{"compound": "niobium carbide (Nb2C)", "space_group": "Pnma", "method": "r²SCAN", "mean atomic volume [Å³ per atom]": 14}
{"compound": "rubidium sodium hafnium oxide (RbNaHfO3)", "space_group": "Cmcm", "method": "r²SCANh", "magnetization M [μB per atom]": 0.0}
{"compound": "sodium nickel iron oxide (Na2NiFeO4)", "space_group": "P2/c", "method": "r²SCAN", "remark": "the magnetic order is undecided", "magnetization M [μB per atom]": 0.0}
{"compound": "lithium copper oxide (LiCuO2)", "space_group": "R-3m", "method": "HSE06", "magnetization M [μB per atom]": 0.0}